Calculated properties

DFT-LDA predicts that a 6-layer stack of BN in Ab Bc Ca Ab Ca Bc stacking (stacking written from the bottom layer up, anion sites capitalized) (remark: not checked against measurements) has a spacing between the facing atomic planes of layers 1 and 2 (from the bottom) of 3.228 Å, a spacing between the facing atomic planes of layers 2 and 3 (from the bottom) of 3.233 Å, a spacing between the facing atomic planes of layers 3 and 4 (from the bottom) of 3.232 Å, a spacing between the facing atomic planes of layers 4 and 5 (from the bottom) of 3.232 Å and a spacing between the facing atomic planes of layers 5 and 6 (from the bottom) of 3.228 Å.